Relaxed structures from a DFT study of Mg substituting for W at the (114)[1-10] symmetric tilt grain boundary in C11b WSi2

They can include metastable forms and reference structures, such as a clean host or a free molecule. Learned potentials proposed many of the starting structures, and made any amorphous part.

A slab (1 Mg, 96 Si and 47 W atoms), relaxed in r2SCAN with the first 24 atoms held:
144
Lattice="6.8128 -5.9878 0 6.8128 5.9878 0 0 0 37.21" pbc="T T F"
Si 1.984 0.124 16.901
Si 6.526 0.124 16.901
Si 11.068 0.124 16.901
Si 6.538 -2.527 17.208
Si 4.267 3.461 17.208
Si 8.809 3.461 17.208
W 6.48 -5.102 17.763
W 4.209 0.886 17.763
W 8.751 0.886 17.763
Si 4.564 -1.54 18.155
Si 9.106 -1.54 18.155
Si 6.835 4.448 18.155
Si 7.688 -3.392 19.041
Si 5.416 2.596 19.041
Si 9.958 2.596 19.041
W 2.389 -0.975 19.374
W 6.931 -0.975 19.374
W 11.473 -0.975 19.374
Si 2.749 1.519 19.88
Si 7.291 1.519 19.88
Si 11.833 1.519 19.88
Si 4.812 -1.76 20.519
Si 9.355 -1.76 20.519
Si 7.083 4.228 20.519
Si 6.554 -5.511 6.497
Si 4.283 0.476 6.497
Si 8.825 0.476 6.497
W 2.011 0.801 7.521
W 6.553 0.801 7.521
W 11.095 0.801 7.521
Si 1.989 -1.67 7.926
Si 6.531 -1.67 7.927
Si 11.073 -1.67 7.926
Si 6.547 -4.018 8.268
Si 4.276 1.97 8.268
Si 8.817 1.97 8.268
W 4.268 -0.77 8.922
W 8.81 -0.77 8.922
W 6.539 5.218 8.923
Si 4.272 -3.314 9.294
Si 8.814 -3.314 9.294
Si 6.543 2.674 9.294
Si 1.999 0.068 9.887
Si 6.541 0.068 9.887
Si 11.082 0.068 9.887
W 6.542 -2.485 10.414
W 4.271 3.503 10.414
W 8.813 3.503 10.414
Si 6.541 -5.044 10.833
Si 4.27 0.944 10.833
Si 8.812 0.944 10.833
Si 4.27 -1.641 11.351
Si 8.812 -1.641 11.351
Si 6.541 4.347 11.351
W 8.813 -4.192 11.864
W 6.542 1.796 11.864
W 11.084 1.796 11.864
Si 1.999 -0.769 12.36
Si 6.541 -0.769 12.36
Si 11.083 -0.77 12.36
Si 6.542 -3.347 12.845
Si 4.271 2.64 12.845
Si 8.812 2.64 12.845
W 4.27 0.079 13.333
W 8.812 0.079 13.333
W 13.354 0.079 13.333
Si 4.269 -2.494 13.857
Si 8.811 -2.494 13.857
Si 6.54 3.493 13.857
Si 2 0.923 14.329
Si 6.542 0.923 14.329
Si 11.084 0.923 14.329
W 1.998 -1.629 14.84
W 6.54 -1.629 14.84
W 11.082 -1.63 14.84
Si 6.549 -4.224 15.323
Si 4.278 1.764 15.323
Si 8.82 1.763 15.323
Si 4.258 -0.766 15.773
Si 8.8 -0.766 15.773
Si 6.529 5.222 15.773
W 4.295 -3.345 16.298
W 8.837 -3.345 16.298
W 6.566 2.643 16.298
W 7.212 -5.218 20.922
W 4.942 0.768 20.926
W 9.482 0.769 20.926
Si 7.105 -2.659 21.407
Si 4.834 3.328 21.407
Si 9.376 3.328 21.407
Si 2.626 -0.075 21.882
Si 7.168 -0.081 21.883
Si 11.708 -0.074 21.882
W 4.874 -3.503 22.367
W 9.414 -3.504 22.368
W 7.143 2.481 22.37
Si 4.883 -0.916 22.924
Si 9.438 -0.915 22.925
Si 7.16 5.068 22.905
Si 7.149 -4.342 23.374
Si 4.875 1.632 23.366
Si 9.422 1.633 23.366
W 2.617 -1.788 23.852
W 7.163 -1.785 23.865
W 4.895 4.2 23.853
Si 2.606 0.783 24.382
Si 7.156 0.77 24.384
Si 11.705 0.783 24.382
Si 7.159 3.34 24.84
Si 4.886 -2.634 24.862
Si 9.431 -2.634 24.862
W 0.345 -0.077 25.334
W 4.88 -0.067 25.368
W 9.436 -0.066 25.369
Si 7.158 -3.487 25.899
Si 4.894 2.489 25.855
Si 9.421 2.489 25.856
Si 7.157 -0.914 26.348
Si 2.63 -0.913 26.372
Si 11.687 -0.913 26.373
W 7.159 1.625 26.8
W 11.712 1.65 26.809
W 2.606 1.65 26.808
Si 7.158 4.17 27.285
Si 4.853 -1.802 27.375
Si 9.463 -1.802 27.375
Si 7.158 -5.323 27.782
Si 4.892 0.8 27.947
Si 9.424 0.801 27.947
W 4.952 3.358 28.244
W 9.364 3.358 28.246
Mg 7.159 -2.706 28.607
Si 2.59 0.136 28.967
Si 11.728 0.127 28.962
Si 7.159 0.208 29.075
Si 7.152 2.49 29.288
Si 4.546 -3.522 29.403
Si 2.963 2.469 29.409
W 4.928 -1.089 29.736
W 9.391 -1.086 29.735
W 7.161 4.923 29.676
Si 2.629 -1.432 30.697
Si 11.691 -1.436 30.697
Si 7.161 -1.194 30.92

A slab (1 Mg, 96 Si and 47 W atoms), relaxed in r2SCAN with the first 24 atoms held:
144
Lattice="6.8128 -5.9878 0 6.8128 5.9878 0 0 0 37.21" pbc="T T F"
Si 1.984 0.124 16.901
Si 6.526 0.124 16.901
Si 11.068 0.124 16.901
Si 6.538 -2.527 17.208
Si 4.267 3.461 17.208
Si 8.809 3.461 17.208
W 6.48 -5.102 17.763
W 4.209 0.886 17.763
W 8.751 0.886 17.763
Si 4.564 -1.54 18.155
Si 9.106 -1.54 18.155
Si 6.835 4.448 18.155
Si 7.688 -3.392 19.041
Si 5.416 2.596 19.041
Si 9.958 2.596 19.041
W 2.389 -0.975 19.374
W 6.931 -0.975 19.374
W 11.473 -0.975 19.374
Si 2.749 1.519 19.88
Si 7.291 1.519 19.88
Si 11.833 1.519 19.88
Si 4.812 -1.76 20.519
Si 9.355 -1.76 20.519
Si 7.083 4.228 20.519
Si 8.82 0.541 6.475
Si 6.517 -5.63 6.572
Si 4.316 0.348 6.57
W 6.582 0.766 7.547
W 11.059 0.763 7.546
Si 1.997 -1.503 7.934
Si 6.63 -1.7 7.959
Si 10.986 -1.704 7.957
Si 8.817 2.043 8.244
Si 6.492 -4.08 8.325
Si 4.331 1.905 8.324
W 4.267 -0.765 8.914
W 8.812 -0.745 8.933
W 6.543 5.221 8.917
Si 4.254 -3.328 9.29
Si 8.811 -3.269 9.289
Si 6.559 2.662 9.288
Si 1.999 0.07 9.817
Si 6.542 0.069 9.91
Si 11.082 0.069 9.909
W 6.531 -2.481 10.417
W 4.277 3.507 10.416
W 8.812 3.485 10.425
Si 6.545 -5.043 10.828
Si 4.264 0.946 10.827
Si 8.812 0.955 10.848
Si 8.811 -1.639 11.348
Si 4.259 -1.639 11.352
Si 6.551 4.348 11.352
W 8.812 -4.19 11.842
W 6.536 1.791 11.875
W 11.088 1.791 11.875
Si 1.999 -0.758 12.329
Si 6.537 -0.769 12.365
Si 11.085 -0.769 12.365
Si 8.812 2.645 12.841
Si 6.533 -3.349 12.85
Si 4.279 2.638 12.85
W 4.267 0.078 13.334
W 8.811 0.076 13.337
W 13.356 0.077 13.335
Si 4.265 -2.496 13.858
Si 8.811 -2.499 13.855
Si 6.543 3.492 13.858
Si 2 0.92 14.32
Si 6.541 0.923 14.332
Si 11.085 0.923 14.332
W 1.998 -1.63 14.841
W 6.541 -1.63 14.84
W 11.08 -1.63 14.84
Si 6.551 -4.226 15.323
Si 4.275 1.761 15.323
Si 8.819 1.764 15.322
Si 4.255 -0.766 15.772
Si 8.8 -0.766 15.774
Si 6.531 5.222 15.772
W 4.297 -3.345 16.301
W 8.837 -3.345 16.298
W 6.564 2.643 16.301
W 7.21 -5.219 20.924
W 4.938 0.769 20.924
W 9.481 0.769 20.924
Si 7.104 -2.66 21.407
Si 4.833 3.327 21.406
Si 9.375 3.327 21.406
Si 2.624 -0.077 21.88
Si 7.166 -0.077 21.879
Si 11.708 -0.077 21.88
W 4.871 -3.503 22.371
W 9.412 -3.503 22.37
W 7.142 2.485 22.369
Si 4.888 -0.913 22.922
Si 9.429 -0.913 22.922
Si 7.159 5.072 22.918
Si 7.147 -4.353 23.365
Si 4.876 1.635 23.366
Si 9.418 1.635 23.365
W 2.618 -1.786 23.859
W 7.161 -1.786 23.859
W 4.891 4.201 23.859
Si 2.613 0.774 24.375
Si 7.153 0.77 24.373
Si 11.694 0.774 24.376
Si 4.885 -2.638 24.849
Si 9.429 -2.639 24.849
Si 7.157 3.348 24.848
W 0.344 -0.064 25.359
W 4.888 -0.063 25.353
W 9.425 -0.063 25.352
Si 7.156 -3.492 25.861
Si 4.885 2.49 25.87
Si 9.428 2.49 25.869
Si 2.622 -0.922 26.371
Si 7.157 -0.914 26.378
Si 11.69 -0.922 26.372
W 2.606 1.641 26.803
W 7.158 1.644 26.796
W 11.709 1.642 26.803
Si 4.891 -1.778 27.332
Si 9.425 -1.778 27.333
Si 7.157 4.184 27.323
Si 7.157 -5.212 27.872
Si 4.888 0.829 27.925
Si 9.424 0.829 27.926
W 7.158 -2.639 28.29
W 4.869 3.375 28.282
W 9.447 3.376 28.282
Si 7.156 0.041 28.913
Si 2.615 0.087 28.909
Si 11.7 0.091 28.912
Si 4.887 -3.496 29.284
Si 9.434 -3.497 29.284
Si 7.164 2.42 29.262
W 4.849 -1.016 29.701
W 9.464 -1.015 29.701
W 7.157 4.854 29.72
Mg 7.161 -4.512 30.586
Si 7.157 -1.391 30.735
Si 2.59 -1.311 30.757
Si 11.725 -1.313 30.754

A slab (96 Si and 48 W atoms), relaxed in r2SCAN with the first 24 atoms held:
144
Lattice="6.8128 -5.9878 0 6.8128 5.9878 0 0 0 37.21" pbc="T T F"
Si 1.984 0.124 16.901
Si 6.526 0.124 16.901
Si 11.068 0.124 16.901
Si 6.538 -2.527 17.208
Si 4.267 3.461 17.208
Si 8.809 3.461 17.208
W 6.48 -5.102 17.763
W 4.209 0.886 17.763
W 8.751 0.886 17.763
Si 4.564 -1.54 18.155
Si 9.106 -1.54 18.155
Si 6.835 4.448 18.155
Si 7.688 -3.392 19.041
Si 5.416 2.596 19.041
Si 9.958 2.596 19.041
W 2.389 -0.975 19.374
W 6.931 -0.975 19.374
W 11.473 -0.975 19.374
Si 2.749 1.519 19.88
Si 7.291 1.519 19.88
Si 11.833 1.519 19.88
Si 4.812 -1.76 20.519
Si 9.355 -1.76 20.519
Si 7.083 4.228 20.519
Si 8.819 0.546 6.475
Si 6.515 -5.627 6.572
Si 4.312 0.354 6.571
W 6.579 0.768 7.547
W 11.058 0.766 7.546
Si 1.999 -1.503 7.936
Si 6.637 -1.699 7.958
Si 10.986 -1.701 7.956
Si 6.492 -4.077 8.325
Si 4.329 1.909 8.323
Si 8.816 2.035 8.254
W 4.268 -0.764 8.914
W 8.813 -0.742 8.935
W 6.544 5.223 8.916
Si 4.255 -3.326 9.29
Si 8.812 -3.268 9.29
Si 6.559 2.664 9.288
Si 2 0.072 9.816
Si 6.542 0.071 9.91
Si 11.084 0.071 9.91
W 6.532 -2.479 10.417
W 4.278 3.509 10.416
W 8.812 3.487 10.425
Si 6.546 -5.042 10.828
Si 4.265 0.947 10.827
Si 8.812 0.957 10.848
Si 8.812 -1.637 11.349
Si 4.259 -1.638 11.352
Si 6.551 4.35 11.352
W 8.812 -4.189 11.842
W 6.537 1.792 11.875
W 11.089 1.793 11.875
Si 1.999 -0.757 12.329
Si 6.537 -0.768 12.365
Si 11.085 -0.768 12.366
Si 8.812 2.646 12.841
Si 6.533 -3.348 12.85
Si 4.279 2.64 12.85
W 4.267 0.079 13.334
W 8.812 0.077 13.338
W 13.356 0.079 13.335
Si 4.265 -2.495 13.859
Si 8.811 -2.498 13.855
Si 6.543 3.493 13.858
Si 2 0.921 14.32
Si 6.542 0.924 14.332
Si 11.085 0.924 14.332
W 1.998 -1.63 14.841
W 6.541 -1.629 14.84
W 11.08 -1.63 14.84
Si 6.552 -4.226 15.323
Si 4.275 1.762 15.323
Si 8.819 1.765 15.322
Si 4.255 -0.765 15.772
Si 8.8 -0.766 15.774
Si 6.531 5.222 15.772
W 4.297 -3.345 16.301
W 8.837 -3.345 16.299
W 6.565 2.643 16.301
W 7.21 -5.219 20.921
W 4.938 0.768 20.927
W 9.481 0.769 20.926
Si 7.103 -2.658 21.403
Si 4.833 3.327 21.406
Si 9.374 3.327 21.407
Si 2.624 -0.077 21.879
Si 7.166 -0.076 21.881
Si 11.707 -0.077 21.879
W 4.872 -3.5 22.372
W 9.412 -3.501 22.372
W 7.142 2.485 22.372
Si 4.884 -0.91 22.921
Si 9.432 -0.91 22.921
Si 7.158 5.069 22.914
Si 7.147 -4.355 23.353
Si 4.877 1.636 23.369
Si 9.417 1.636 23.369
W 2.617 -1.786 23.862
W 7.161 -1.785 23.862
W 4.892 4.202 23.862
Si 2.614 0.771 24.37
Si 7.153 0.777 24.382
Si 11.693 0.772 24.372
Si 4.881 -2.631 24.847
Si 9.432 -2.631 24.846
Si 7.157 3.342 24.853
W 0.343 -0.07 25.343
W 4.88 -0.063 25.356
W 9.433 -0.062 25.356
Si 7.156 -3.512 25.81
Si 4.891 2.493 25.878
Si 9.421 2.493 25.88
Si 2.619 -0.923 26.365
Si 7.155 -0.88 26.368
Si 11.694 -0.923 26.364
W 7.157 1.649 26.805
W 2.607 1.652 26.805
W 11.707 1.653 26.81
Si 4.872 -1.775 27.338
Si 9.443 -1.772 27.337
Si 7.158 4.197 27.353
Si 7.154 -5.226 27.812
Si 4.944 0.826 27.951
Si 9.367 0.826 27.954
W 7.16 -2.725 28.26
W 4.909 3.374 28.311
W 9.406 3.376 28.315
Si 2.656 0.055 28.852
Si 11.651 0.053 28.853
Si 7.154 0.09 29.068
Si 4.871 -3.515 29.307
Si 9.469 -3.512 29.298
Si 7.161 2.466 29.328
W 9.421 -1.055 29.712
W 4.885 -1.05 29.71
W 7.152 5.103 29.725
W 7.185 -4.223 30.299
Si 2.6 -1.302 30.75
Si 7.149 -1.632 30.765
Si 11.708 -1.297 30.752
